DFT results

Calculations on PbTaNbV2O11 (R3m) with PBEsol+U yield a calculated band gap of 2.57 eV.